* Hg2SeTe [P3m1], +0.75% uniaxial strain along [1-100]: LAK calculated VBM–CBM gap 0.00 eV